Computed values

MS-PBEl predicts that rhombohedral CaNbO3 in #161 has a density of states within about 0.2 eV of the Fermi level of 0.318 states/eV per atom.

LDA predicts that orthorhombic ScInCdAl in #47 has a density of states within about 0.2 eV of the Fermi level of 0.357 states/eV per atom.

WC gives cubic RbTcF6 in #225 (+1% biaxial strain in the (110) plane) (remark: doubtful: the average over energy may be far from the value at the Fermi level itself, and can even change the other way) a density of states within about 0.2 eV of the Fermi level of 2.087 states/eV per atom.

LDA predicts that hexagonal Au3Ag2In in #187 (+2.25% shear strain between [11-20] and [0001]) has a density of states within about 0.2 eV of the Fermi level of 0.285 states/eV per atom.

PBEsol gives rhombohedral Zn5Pb in #155 a density of states within about 0.2 eV of the Fermi level of 0.259 states/eV per atom, an elastic constant C11 of 76.28 GPa, an elastic constant C12 of 79.05 GPa, an elastic constant C13 of 45.98 GPa, an elastic constant C33 of 60.47 GPa and an elastic constant C44 of 9.78 GPa.

revTPSS predicts that tetragonal YCo2P2 in #139 (-0.8% biaxial strain in the (100) plane) has a density of states within about 0.2 eV of the Fermi level of 0.380 states/eV per atom, a spin polarisation near the Fermi level of 1.00 % and a largest spin moment on one atom of 0.692 μB.

r²SCAN gives orthorhombic CaLaNi2Si4 in #38 (+1% biaxial strain in the (100) plane) a density of states within about 0.2 eV of the Fermi level of 0.397 states/eV per atom, an energy relative to the unstrained cell of 2.124 meV/atom and a mean in-plane stress, positive in tension of 1.977 GPa.

vdW-DF3-opt1 predicts that VTiSiC3 in P3m1 has a density of states within about 0.2 eV of the Fermi level of 0.436 states/eV per atom.

PBEsol gives orthorhombic Ni2AuZn in #65 (remark: doubtful: the average over energy may be far from the value at the Fermi level itself, and can even change the other way) a density of states within about 0.2 eV of the Fermi level of 0.660 states/eV per atom.

vdW-DF-cx gives orthorhombic Ca2Pd2Sn in #71 a density of states within about 0.2 eV of the Fermi level of 0.503 states/eV per atom.

HSE06 predicts that MoAg2Cu in I4/mmm has a density of states within about 0.2 eV of the Fermi level of 0.642 states/eV per atom and a mean Fermi velocity of 3.637 10⁵ m/s.

r²SCAN predicts that LaRhP in I41md (-0.8% uniaxial strain along [110]) has a density of states within about 0.2 eV of the Fermi level of 0.517 states/eV per atom, an energy relative to the unstrained cell of 0.431 meV/atom and a uniaxial stress, positive in tension of -0.920 GPa.

AM05 predicts that rhombohedral YMn2Cu in #160 has a density of states within about 0.2 eV of the Fermi level of 0.514 states/eV per atom and a mean Fermi velocity of 1.809 10⁵ m/s.

HSEsol predicts that tetragonal NiRuAl2 in #119 has a density of states within about 0.2 eV of the Fermi level of 0.487 states/eV per atom and a mean Fermi velocity of 3.024 10⁵ m/s.

LDA gives Sb3Se2 in R-3m a density of states within about 0.2 eV of the Fermi level of 0.619 states/eV per atom.

PBEsol predicts that orthorhombic CaAuAg in #44 has a density of states within about 0.2 eV of the Fermi level of 0.345 states/eV per atom, a shear modulus (Hill average) of 18.24 GPa, a Young's modulus (Hill average) of 50.35 GPa, a Poisson's ratio (Hill average) of 0.380, a longitudinal speed of sound in a polycrystal of 3.289 km/s and a transverse speed of sound in a polycrystal of 1.447 km/s.